Computed values

- the gas-phase dissociative electron attachment e⁻ + BH2(NH2) → BH(NH2) + H⁻: ωB97M-V//ωB97X-D3(BJ) (remark: not checked against measurements) minimum energy thermochemically required for the reaction at 0 K 3.80 eV